According to HSE06+D3(BJ), alpha-selenium dioxide (at 3 GPa) has a strong optical absorption onset E_onset at 10 μm⁻¹ of 5.359 eV, a R at 589 nm of 12.27 %, a real refractive index (589 nm) of 2.078, an extinction coefficient at 589 nm of 0.000, a real refractive index (193 nm) of 2.924 and an extinction coefficient at 193 nm of 1.135. When SeO2 (P42/mbc) at ambient pressure is measured, the refractive index is 1.76 (at 589 nm).
According to SCAN0, RhAuO2 [R-3m] has a strong optical absorption onset E_onset at 10 μm⁻¹ of 3.468 eV, a R at 589 nm of 25.85 %, a real refractive index (589 nm) of 3.068, an extinction coefficient at 589 nm of 0.000, a real refractive index (193 nm) of 2.360 and an extinction coefficient at 193 nm of 2.269.
According to HSE12, BiOsCa2O6 [R-3] ((0001) plane strained biaxially by -2%) (remark: doubtful: the result may have an error that comes from the set-up or the analysis) has a strong optical absorption onset E_onset at 10 μm⁻¹ of 3.205 eV, a R at 589 nm of 17.33 %, a real refractive index (589 nm) of 2.426, an extinction coefficient at 589 nm of 0.000, a real refractive index (193 nm) of 1.996 and an extinction coefficient at 193 nm of 0.945.
According to HSE, Al2F3 [C2/m] (on the lattice of In2F3) has a strong optical absorption onset E_onset at 10 μm⁻¹ of 1.604 eV, a R at 589 nm of 59.42 %, a real refractive index (589 nm) of 1.127, an extinction coefficient at 589 nm of 2.566, a real refractive index (193 nm) of 1.501 and an extinction coefficient at 193 nm of 0.727.
At the rev-vdW-DF2 level, silver tantalate [C2/m] shows a strong optical absorption onset E_onset at 10 μm⁻¹ of 3.161 eV, a R at 589 nm of 19.57 %, a real refractive index (589 nm) of 2.587, an extinction coefficient at 589 nm of 0.013, a real refractive index (193 nm) of 1.998 and an extinction coefficient at 193 nm of 1.269.
According to mBJ, Sc5Ga3N8 [C222] has a strong optical absorption onset E_onset at 10 μm⁻¹ of 3.247 eV, a R at 589 nm of 24.06 %, a real refractive index (589 nm) of 2.926, an extinction coefficient at 589 nm of 0.002, a real refractive index (193 nm) of 2.550 and an extinction coefficient at 193 nm of 1.915.
According to rev-vdW-DF2, BF2 [P21/c] has a strong optical absorption onset E_onset at 10 μm⁻¹ of 5.133 eV, a R at 589 nm of 3.236 %, a real refractive index (589 nm) of 1.439, an extinction coefficient at 589 nm of 0.000, a real refractive index (193 nm) of 1.464 and an extinction coefficient at 193 nm of 0.000.
At the GGA-PBEsol level, Hg3BeS4 [P-43m] (at 0.5 GPa) shows a strong optical absorption onset E_onset at 10 μm⁻¹ of 2.077 eV, a R at 589 nm of 30.65 %, a real refractive index (589 nm) of 3.404, an extinction coefficient at 589 nm of 0.487, a real refractive index (193 nm) of 2.155 and an extinction coefficient at 193 nm of 1.552.
At the PBEsol0 level, bismuth sulfide [P21/m] (at the lattice parameters of Bi2Se3) shows a strong optical absorption onset E_onset at 10 μm⁻¹ of 3.060 eV, a R at 589 nm of 27.26 %, a real refractive index (589 nm) of 3.185, an extinction coefficient at 589 nm of 0.000, a real refractive index (193 nm) of 0.974 and an extinction coefficient at 193 nm of 2.132.
According to r²SCAN, Mg2PN3 [Cmc21] has a strong optical absorption onset E_onset at 10 μm⁻¹ of 5.674 eV, a R at 589 nm of 11.51 %, a real refractive index (589 nm) of 2.027, an extinction coefficient at 589 nm of 0.000, a real refractive index (193 nm) of 2.698 and an extinction coefficient at 193 nm of 0.497.
At the HSE level, Cu3KRb2As2 [R-3m] shows a strong optical absorption onset E_onset at 10 μm⁻¹ of 2.709 eV, a R at 589 nm of 22.47 %, a real refractive index (589 nm) of 2.803, an extinction coefficient at 589 nm of 0.004, a real refractive index (193 nm) of 1.315 and an extinction coefficient at 193 nm of 1.299.
According to PBEsol0, PbGe3Te4 [R3m] has a strong optical absorption onset E_onset at 10 μm⁻¹ of 1.902 eV, a R at 589 nm of 50.94 %, a real refractive index (589 nm) of 5.749, an extinction coefficient at 589 nm of 1.151, a real refractive index (193 nm) of 1.131 and an extinction coefficient at 193 nm of 2.398.
According to MS0, AlIn4P4Sb [Imm2] ((001) plane strained biaxially by +3%) has a strong optical absorption onset E_onset at 10 μm⁻¹ of 2.120 eV, a R at 589 nm of 33.52 %, a real refractive index (589 nm) of 3.690, a real refractive index (193 nm) of 1.292 and an extinction coefficient at 193 nm of 2.417.
At the GW (G0W0@r²SCAN) level, MoSr3O6 [C2/m] shows a strong optical absorption onset E_onset at 10 μm⁻¹ of 4.473 eV, a R at 589 nm of 12.69 %, a real refractive index (589 nm) of 2.107, an extinction coefficient at 589 nm of 0.000, a real refractive index (193 nm) of 1.567 and an extinction coefficient at 193 nm of 0.729.
At the GGA-PBEsol level, ZnSnCu2O4 [P2/m] (at 16 GPa) shows a strong optical absorption onset E_onset at 10 μm⁻¹ of 2.736 eV, a R at 589 nm of 22.64 %, a real refractive index (589 nm) of 2.812, an extinction coefficient at 589 nm of 0.089, a real refractive index (193 nm) of 1.796 and an extinction coefficient at 193 nm of 0.805.
According to B1WC, CoRb3H6 [Fm-3m] (+2.4% biaxial strain parallel to (111), zero out-of-plane strain) has a strong optical absorption onset E_onset at 10 μm⁻¹ of 5.566 eV, a R at 589 nm of 7.865 %, a real refractive index (589 nm) of 1.780, an extinction coefficient at 589 nm of 0.000, a real refractive index (193 nm) of 2.117 and an extinction coefficient at 193 nm of 1.394.